Computed values

Experiment gives HfN (Fm-3m) a C11 of 679 GPa (rock salt). Within PBE, rock-salt hafnium nitride [#225] (remark: doubtful) is found to have a C11 of 593.0 GPa.

Sn6Si5C [#156] was studied in PET-MAD-S 1.6 (machine-learned potential), where its C11 equals -429.1 GPa, its C12 equals 550.8 GPa, its C13 equals 37.54 GPa, its C33 equals 132.6 GPa and its C44 equals -32.25 GPa.

Within PET-OMat-S (machine-learned potential), WMoSi [P3m1] is found to have a C11 of 220.8 GPa, a C12 of 223.5 GPa, a C13 of 194.4 GPa, a C33 of 370.7 GPa and a C44 of 27.87 GPa.

iron palladium [#221] was studied in SevenNet-0 (machine-learned potential) (remark: not the ground state), where its C11 equals 126.6 GPa, its C12 equals 165.4 GPa and its C44 equals 60.50 GPa.

Hf3P2S3 [P-62m] was studied in PBEsol (remark: doubtful: the cell is unstable against strain in DFT), where its C11 equals 255.7 GPa, its C12 equals 112.9 GPa, its C13 equals 41.65 GPa, its C33 equals 158.5 GPa and its C44 equals -129.8 GPa.

Within MACE-MPA-0 (machine-learned potential), Cr2HfCN2 [#139] (remark: not the ground state) is found to have a C11 of 315.4 GPa, a C12 of 133.1 GPa, a C13 of 109.8 GPa, a C33 of 349.5 GPa and a C44 of -64.14 GPa.

lithium oxide [#224] was studied in PBE+U (remark: doubtful: the cell is unstable against strain in DFT), where its C11 equals 46.43 GPa, its C12 equals 53.25 GPa and its C44 equals 33.22 GPa.

InAuSe [#123] was studied in SevenNet-l3i5 (machine-learned potential), where its C11 equals 78.33 GPa, its C12 equals 58.30 GPa, its C13 equals 6.27 GPa, its C33 equals 58.10 GPa and its C44 equals -3.62 GPa.

Within PET-OMat-S (machine-learned potential), Zr3Ge3N8 [#146] is found to have a C11 of 159.1 GPa, a C12 of 94.91 GPa, a C13 of 139.2 GPa, a C33 of 245.1 GPa and a C44 of 42.20 GPa.

Within MACE-MPA-0 (machine-learned potential), AgIn [#221] is found to have a C11 of 44.82 GPa, a C12 of 50.60 GPa and a C44 of 8.54 GPa.

LiAsNF [R3m] was studied in SevenNet-0+D3(BJ) (machine-learned potential) (remark: doubtful: it relaxed to a cell whose proportions differ from the given one's by over 8%), where its C11 equals 147.1 GPa, its C12 equals 98.24 GPa, its C13 equals 14.33 GPa, its C33 equals 54.08 GPa and its C44 equals 0.31 GPa.

Within PET-OMAD-S (machine-learned potential), CuAl [Pm-3m] is found to have a C11 of 112.1 GPa, a C12 of 123.4 GPa and a C44 of 61.64 GPa.

AgNi2In [F-43m] was studied in MACE-MPA-0 (machine-learned potential), where its C11 equals 108.6 GPa, its C12 equals 123.5 GPa and its C44 equals 46.58 GPa.

Within PET-MAD-S 1.6 (machine-learned potential), Rb5AuSe3 [#189] (on the lattice of Rb5AgSe3) is found to have a C11 of 24.26 GPa, a C12 of 20.27 GPa, a C13 of 0.12 GPa, a C33 of 17.80 GPa and a C44 of -1.06 GPa.

CuInCr2Se6 [#146] was studied in SevenNet-0 (machine-learned potential) (remark: doubtful: it relaxed to a cell whose proportions differ from the given one's by over 8%), where its C11 equals 71.26 GPa, its C12 equals 39.85 GPa, its C13 equals 17.26 GPa, its C33 equals 25.14 GPa and its C44 equals -5.01 GPa.

Within EAM (force field), FeCoNi2 [#225] is found to have a C11 of 132.5 GPa, a C12 of 140.2 GPa and a C44 of 109.3 GPa.

Within PET-MAD-S 1.6 (machine-learned potential), Zn5Sn7 [#107] is found to have a C11 of 54.43 GPa, a C12 of 61.53 GPa, a C13 of 42.53 GPa, a C33 of 70.49 GPa and a C44 of -4.34 GPa.

Within PBE, delta-titanium hydride [#225] (remark: doubtful: the cell is unstable against strain in DFT) is found to have a C11 of 121.8 GPa, a C12 of 153.9 GPa and a C44 of -14.96 GPa.

Within MACE-MPA-0 (machine-learned potential), Al3Ge [#194] is found to have a C11 of 83.84 GPa, a C12 of 56.97 GPa, a C13 of 46.82 GPa, a C33 of 72.73 GPa and a C44 of -1.18 GPa.

Within SevenNet-0 (machine-learned potential), AuNiIn [#194] is found to have a C11 of 39.72 GPa, a C12 of 194.9 GPa, a C13 of 92.77 GPa, a C33 of 153.3 GPa and a C44 of -0.45 GPa.

Within PET-OMat-S (machine-learned potential), C7Sn [P3m1] (remark: doubtful: the cell is unstable against strain in DFT) is found to have a C11 of 651.2 GPa, a C12 of 128.5 GPa, a C13 of 26.61 GPa, a C33 of 155.9 GPa and a C44 of -127.0 GPa.

Within PET-OMat-S (machine-learned potential), MnCoAgGe [#216] is found to have a C11 of 86.35 GPa, a C12 of 109.5 GPa and a C44 of 25.52 GPa.

Within WC, NaBr2F [#123] (remark: doubtful: the cell is unstable against strain in DFT) is found to have a C11 of 50.69 GPa, a C12 of -2.56 GPa, a C13 of 8.00 GPa, a C33 of 119.5 GPa and a C44 of -5.90 GPa.

Within SevenNet-0 (machine-learned potential), TiCoAl2 [#139] is found to have a C11 of 193.3 GPa, a C12 of 91.99 GPa, a C13 of 129.0 GPa, a C33 of 189.4 GPa and a C44 of 19.74 GPa.